Calculated properties

With r²SCAN, we obtain for the (001) surface of MgCu4P2 in P42/mnm (7.4 Å film) a surface energy σ of 0.95 J m-2.